{"formula": "Hf4NbC2N3(110)", "sg": "I4mm, No. 107", "case": "d_slab = 6.8 Å", "xc": "PBEsol", "surface energy [J/m2]": 1.72}
{"formula": "TiAu2", "sg": "I4/mmm, No. 139", "case": "Fe(Ti) defect, 1 out of 9", "xc": "r²SCAN", "lattice constant a [Å]": 3.430, "lattice constant c [Å]": 8.558, "mean distance from the doped site to its 10 nearest neighbours [Å]": 2.811, "change in volume per atom [%]": -0.515}
{"formula": "wurtzite GaN", "sg": "P63mc", "xc": "r²SCAN", "lattice constant a [Å]": 3.188, "lattice constant c [Å]": 5.193, "measured": "a = 3.189, c = 5.186 Å (wurtzite, single crystal, 5e+19 carriers per cm³, 298 K, platelets grown at high pressure, high free-electron concentration, X-ray diffraction)"}
{"formula": "HfGe2Si3N8", "sg": "R-3m, No. 166", "case": "Si(Ge)^{0} defect, 28 atoms/cell", "xc": "HSE06", "calculated widest gap near the Fermi level [eV]": 2.561, "calculated gap between filled and empty levels [eV]": 2.561}